Calculated properties

| compound | symmetry | case | theory | minimum Cr–O interatomic distance in charge state +2 [Å] | Cr displacement from the ideal lattice site, charge state +2 [Å] | minimum Cr–O interatomic distance in charge state +1 [Å] | Cr displacement from the ideal lattice site, charge state +1 [Å] | minimum Cr–O interatomic distance in charge state 0 [Å] | Cr displacement from the ideal lattice site, charge state 0 [Å] |
|---|---|---|---|---|---|---|---|---|---|
| Mg1 O2 Zn1 | Pmc21 | Cr_{Zn} center, ordered alloy | HSE06 | 1.78 | 0.02 | 1.88 | 0.07 | 2.00 | 0.13 |